Calculated properties

Within LDA on r²SCAN+rVV10 geometries, a free-standing (100) film of 6 cation layers cut from polar orthorhombic (Pca21) HfO2 (polar axis c, 1×2 cell, bare, doped with 1 N for O and 1 F for O per 51 Å² cell, dopants in the second cation layer) (remark: the same calculation in r2SCAN+rVV10 missed its lab check; the doped film is only metastable; the doped film is only metastable with the dopants in the middle) is found to have an energy of segregation from the center of the slab (negative if exothermic) of -0.127 eV per N.
Within DFT-HSE06, an interstitial O atom close to the interface between SiO2 and 4H-SiC(11-20) (7.4 Å into the 4H-SiC from interface 2, bonded to 1 C + 2 Si at charge +2, bonded to 4 Si at charge -2) (remark: one site in one model; this method missed its lab check) is found to have a +1/0 trap level above the valence band edge of 4H-SiC of 0.25 eV, a depth of the +1/0 charge transition level below the conduction band edge of 4H-SiC of 2.88 eV, a thermodynamic charge-state transition energy (+1/0) measured from the valence band top of amorphous SiO2 of 2.39 eV and a thermodynamic transition level (+1/0), energy below the conduction band minimum of amorphous SiO2 of 5.08 eV.
Within LAK ΔSCF on r²SCAN geometries, an O atom (neighbours Zn at 1.85 Å (which has 3 O), Zn at 1.93 Å (4 O), In at 2.07 Å (5 O); 3.37 Å from the defect) at an O vacancy (charge +2; the missing O was bonded to 1 Ga and 3 Zn; nearest metals Zn at 2.3 Å, Zn at 2.4 Å, Zn at 2.6 Å, Ga at 3.0 Å and Zn at 3.4 Å) in amorphous InGaZnO_x (In/Ga/Zn molar ratio 2/1/3) (remark: not checked against measurements; a learned potential made the glass; without the cell's charged background, about 0.2 eV higher per unit of positive charge) is found to have an oxygen 1s core-level binding energy minus its mean value in the film without defects of 0.36 eV.
A surface Ga atom (bonded to 3 O, and to C of the adsorbate; 0.1 Å above the adsorbate-free surface's top heavy atom) beside reacted ZnEt2 (split into C2H5Zn (on Ga and O) and C2H5 (on Ga)) on bare β-Ga2O3(010) (coverage 0.73 per nm²) was studied in HSE06 ΔSCF on r²SCAN+rVV10 geometries (remark: its lab check passed, but had no case like this; the surface is metastable, as it has a lower form; other products may be lower), where its XPS chemical shift of Ga 2p3/2 from the substrate component equals -0.51 eV.
Within RPBE ΔSCF on r²SCAN+rVV10 geometries, a C atom (bonded to H, 2 C and Hf; one of 6 alike) of intact adsorbed HfCp2Me2 on clean Ru(0001) surface (coverage 0.99 per nm²) (remark: not checked against measurements; partly dissociated, with a bond stretched by over 18%) is found to have a core-level C 1s binding-energy shift (relative to C bonded to H, 2 C and Hf in gaseous HfCp2Me2, after adding the adsorbate-free surface's work function) of -0.69 eV.
Within r²SCAN+rVV10, the initially bare (001) surface of monoclinic WO3 with sulfur replacing 0.9 oxygen atoms per square nanometer (1.08 nm² cell) is found to have a change in the vacuum level from the unmodified surface, with potentials aligned deep in the slab of -0.23 eV.
Within PBEsol + Landauer transport, Mo impurity at the Σ27 (115)/[1-10] symmetric tilt grain boundary in fcc Cu (substituting for Cu, 1.0 solute atoms per nm²) (remark: the same calculation in r2SCAN missed its lab check on pure metals' clean boundaries; may depend on the cell's size; what a magnetic solute adds depends strongly on the functional; the functionals differ on the solute's moment; may not be converged; the boundary changed form in its last relaxation; its magnetic state is unsure) is found to have an increase in resistance-area product over the clean boundary of 0.301 fΩ m², a RA product of 0.423 fΩ m², a 1 − T̄ (T̄ = mean electron transmission probability) of 32.4 % and a Landauer–Büttiker conductance per unit area of 0.7657 ×10¹⁵ S/m².
Within HSE06 on r²SCAN geometries, an O atom (bonded to 3 Ga; 2.72 Å from the defect) at an O vacancy holding two H (charge +2; as one H on metal and a hydroxyl; the missing O was bonded to 3 Ga; nearest metals Ga at 1.9 Å, Ga at 1.9 Å, Ga at 3.1 Å, Ga at 3.8 Å and Ga at 3.9 Å) in a-In-Ga-O (cation ratio In:Ga = 1:5) (remark: such values missed their lab check; a learned potential made the glass) is found to have a ¹⁷O quadrupole coupling constant (C_Q) of 6.19 MHz.
the reaction SiH3N(CH3)2* → SiH2N(CH3)2* + H* on Si-terminated NiSi2(111) precovered with 1.7 PF3 per nm² (1.15 nm² cell) was studied in RPBE//rev-vdW-DF2 (remark: the barrier may be too high, as the path starts above the reactants' lowest state; the saddle has no imaginary mode on a rigid slab; any barrier to entering the layer is left out), where its transition-state energy referenced to the vapor-phase reactant equals 0.42 eV.
Within r²SCAN+rVV10, Cl2/In0.5Ga0.5As(110), clean surface (coverage 0.69 per nm², intact) (remark: the alloy is an ordered stand-in; at best metastable, as a reacted form is lower in r2SCAN+rVV10) is found to have a sum of the net atomic Bader charges over the adsorbate of -0.56 e and a vacuum level shift ΔE_vac due to adsorption of 0.53 eV.
Within harmonic transition-state theory on r²SCAN+rVV10//rev-vdW-DF2, the surface reaction AlH2Cl* → AlH2* + Cl* over θ-CuAl2(101) (Al/Cu termination) (remark: the same calculation in rev-vdW-DF2 missed its lab check on barriers) is found to have a log10 of the forward rate constant in s⁻¹ at 200 °C of 11.4, a log10 of the forward rate constant in s⁻¹ at 300 °C of 11.6, a log10 of the forward rate constant in s⁻¹ at 400 °C of 11.8, a log10(k_rev/s⁻¹) at 300 °C, per site at unit coverages of 11.1 and a log10 of the fraction of gas-phase collisions with the surface that lead to reaction at 300 °C of 0.0.
B substituting for Si at the metastable form of the coincidence interface of Si-terminated NiSi2(111) with O-terminated α-quartz SiO2(0001) (substituting for Si 0.7 Å from the interface plane, one solute atom per 0.88 nm², matched at 7:4 surface cells, rotated by 19.1°, SiO2 strained by 2.4% and 2.4%) was studied in DFT-r2SCAN (remark: not checked against measurements; an idealized interface, with no sites tried inside the SiO2; the partner has distorted; the clean interface may be only metastable), where its energy change on moving the solute from a substitutional site in bulk NiSi2 to the segregation site equals -1.05 eV.
Within RPBE, Ti/W(211) (single adatom) (remark: the same calculation in r2SCAN+rVV10 missed its lab check on barriers) is found to have an Ed (hopping, easiest direction) of 0.527 eV, an Ea for hopping along the second-fastest diffusion direction of 2.281 eV and an exchange diffusion barrier with a surface atom of 2.048 eV.
the dissociation of adsorbed SiH2Cl2 into adsorbed SiHCl2 and H on Ni/Si-terminated NiSi(111) with 6.9 preadsorbed Cl atoms per nm² (1.16 nm² cell) was studied in optB88-vdW//rev-vdW-DF2 (remark: not checked against measurements; the layer rearranges into a higher form than its reference, and a lower one may exist), where its ΔEr (each adsorbed species calculated separately) equals 0.35 eV.
An O atom (neighbours Ga at 1.85 Å (which has 4 O), In at 2.14 Å (5 O), In at 2.18 Å (5 O); 2.61 Å from the defect) at an O vacancy (charge 0; the missing O was bonded to 3 In and 1 Ga; nearest metals In at 1.5 Å, In at 2.4 Å, Ga at 2.5 Å, In at 2.6 Å and In at 2.8 Å) in amorphous In-Ga oxide (In:Ga = 3:1) (1 eV broadening, energy scale calibrated to ZnO's measured peak) was studied in r²SCAN with half a core hole (remark: such values missed their lab check; a learned potential made the glass; it may ionize in a larger cell; includes a lasting rearrangement of the glass), where its photon energy at which the O K-edge absorption cross section first reaches 0.25 Mb equals 531.37 eV, its O K-edge XAS centroid (528–548 eV) equals 538.38 eV, its O K-edge XANES peak energy (peak 1 of 6) equals 533.0 eV, its O K-edge photoabsorption peak location (no. 2 of 6) equals 534.2 eV, its E_peak (O K-edge absorption, peak 3 of 6) equals 536.3 eV and its O K-edge NEXAFS peak position (4th of 6) equals 538.2 eV.
InP (F-43m) with C on 1.56% of the In sites (3.1×10²⁰ cm⁻³) (periodic array of neutral dopants, at the undoped r2SCAN+rVV10 lattice, site symmetry 3m, no spin-orbit coupling) was studied in LAK on r²SCAN geometries (remark: not checked against measurements; another form is close in energy, and other methods may prefer it), where its calculated VBM-referenced mean energy of the in-gap impurity band (IB) for majority spin equals 0.37 eV, its calculated in-gap impurity band minimum above the VBM (majority spin) equals 0.33 eV, its calculated height of the majority-spin in-gap dopant band top above the VB edge equals 0.38 eV, its occupied fraction of the impurity-derived majority-spin gap states equals 100 %, its C contribution to the majority-spin impurity band in the band gap equals 28 % and its total projected weight on C's neighbors of the in-gap impurity states in the majority spin channel equals 22 %.
The band of the rock of CH3 bonded to Si (mixed with the antisymmetric Si-C stretch of CH3 bonded to Si; the 2nd highest in wavenumber of 3 such; 2 modes per cell) at the reacting site before the step O-SiMe3* + SiH2Cl2 → O-SiH2Cl* + SiMe3Cl (earlier: SiMe3(NMe2) binds at O-H and loses NMe2 as HNMe2) on α-cristobalite SiO2(101) with 4.9 single silanols per nm² (1.6 nm² cell) was studied in rev-vdW-DF2 (remark: such values missed their lab check in r2SCAN+rVV10), where its intensity-weighted mean harmonic frequency equals 747 cm-1.
Within RPBE//rev-vdW-DF2, C5H6(ad) → C5H5(ad) + H(ad) on the (100) facet of Ir is found to have an activation energy from the adsorbed reactant of 0.40 eV and a transition-state energy referenced to the vapor-phase reactant of -1.20 eV.
The reaction B2H6 → H* + B2H5* (dissociative adsorption) on TiN(100) clean surface (1.16 nm² cell) was studied in r²SCAN+rVV10 (remark: this method missed its lab check on barriers; a lower path may exist), where its forward reaction barrier from the adsorbed state equals 1.56 eV, its ΔE‡ measured from the infinitely separated reactants equals 1.02 eV, its backward reaction barrier equals 0.45 eV and its overall activation energy, largest rise from any state to a later one equals 1.56 eV.
the gas-phase ligand exchange Ir(EtCp)(CO)2 + AlCl3 → IrCl(CO)2 + Al(EtCp)Cl2 was studied in PBE0-D3(BJ)//ωB97X-D3(BJ) (remark: not checked against measurements), where its heat of reaction ΔH at 298 K equals 139.5 kJ mol⁻¹.
thermal ALD MoSi2 from MoBr4 + SiH2I2 (in that order) on Mo/Si-terminated tetragonal MoSi2(110) (doses: 10 Pa for 2 s then 100 Pa for 10 s, with 5 s purges) was studied in a mean-field microkinetic model on rev-vdW-DF2 (worse than guessing on published processes) (remark: this model missed its lab check; growth from the precursor alone may be false; some by-products' volatility is assumed; by-products leave only because the model's crowding weakens their binding; a dose's limit may be the assumed depth at some temperatures), where its lowest deposition temperature within the ALD window, scanned from 50 to 400 °C equals 250 °C.
Within RPBE at r²SCAN's lattice, the Sr_La–Si_La complex in A-La2O3 (charge 0, C1 but nearly Cs symmetry, local vibrational mode: the 2nd highest of 4) (remark: its lab check passed, but had no case like this) is found to have a harmonic frequency of 825 cm-1.
The Al_Y defect in C-type Y2O3 (charge +2, spin 1, on the Y site with 6 O at a mean 2.28 Å, about C2 symmetry, nucleus: O with 4 Y at 2.22 to 2.38 Å, 2.74 Å from the atom with the most spin, mean of 2 alike) was studied in DFT-HSE06, where its isotropic ¹⁷O hyperfine constant A_iso equals -7.30 MHz, its ¹⁷O dipolar hyperfine coupling T (A∥ = a_iso + 2T) equals -6.48 MHz, its Voronoi atomic spin population ρ equals 0.074 electrons, its spin-up minus spin-down s occupation in the atom's PAW sphere equals 0.002 electrons and its Np↑ − Np↓ in the atom's PAW sphere equals 0.069 electrons.
Within RPBE, N diffusion along the coherent interface of Ir(111) with Ru(0001) (matched at 1:1 surface cells, rotated by 0°, Ru strained by 0.5% and 0.5%) (remark: the same calculation in r2SCAN missed its lab check; an idealized interface) is found to have a segregation energy relative to the most stable site in bulk Ir (negative = favourable) of -0.71 eV.